With CCSD(T)//ωB97X-D3(BJ), we obtain for the electron-induced heterolytic cleavage IrF<sub>3</sub>(OH) → IrF<sub>2</sub>(OH)⁺ + F⁻ in the gas phase (remark: not checked against measurements) a thermochemical threshold energy at 0 K of 10.16 eV.
Calculations on the gas-phase dissociative electron attachment e⁻ + Mo(NtBu)(NMe2)2 → Mo(NtBu)(NMe2)⁻ + NMe2 with B2GP-PLYP-D3(BJ)//ωB97X-D3(BJ) (remark: not checked against measurements; a ground state's spin is unsure; spin-contaminated) yield a thermochemical threshold energy at 0 K of 2.69 eV.